compound  case  functional  total nitrogen spin population [electrons]  total silicon spin population [electrons]
β-Si3N4  nitrogen-on-silicon antisite, charge 0, spin 1/2, about C1 symmetry  HSE06  0.92  0.08